DFT results

formula & system & theory & remark & core-level Rh 3d5/2 binding energy (from the Fermi level, calibrated to one measured line) [eV] & core-level Rh 3d5/2 binding-energy shift (relative to the substrate's own line) [eV] \\
\hline
bare Rh(111) slab & surface Rh atom (bonded to 9 Rh, and to Cl of the adsorbate; 0.2 Å above the adsorbate-free surface's top heavy atom; one of 3 alike) beside intact adsorbed InCl3, surface coverage 1.01 nm⁻² & PBEsol ΔSCF on r2SCAN+rVV10 geometries & its lab check passed, but had no case like this; at best metastable, as a reacted form is lower & 306.98 & -0.24 \\